Calculated properties

Crystal & Symmetry & Case & Theory & Remark & Result \\
\hline
CsCl-type IrAl(110) / N-terminated rock-salt TaN(111) (7 atomic planes) / CsCl-type IrAl(110) junction & - & bottom-to-top order, 8:12:8 commensurate interface supercell (surface cells per layer), max. strain 3.2%, layer-to-layer twist of close-packed rows 7°, then 7° & DFT (r2SCAN) & an idealized interface; a layer is distorted or partly rebuilt; a lower structure may exist & interlayer spacing (between the lower IrAl and the TaN) 1.97 Å; shortest Al-N distance (between the lower IrAl and the TaN) 1.93 Å; shortest Al-Ta distance (between the lower IrAl and the TaN) 2.90 Å; shortest Ir-N distance (between the lower IrAl and the TaN) 2.14 Å; shortest Ir-Ta distance (between the lower IrAl and the TaN) 2.70 Å \\
zinc-blende InP & F-43m & Gd on In's site, neutral, 1e20 defects/cm³ & HSE06 (partly with r²SCAN force constants) + T-matrix and Boltzmann transport & the same calculation in r2SCAN missed its lab check & reduction of the lattice thermal conductivity at 300 K 63 %; added thermal resistivity at 300 K 23 m K/kW \\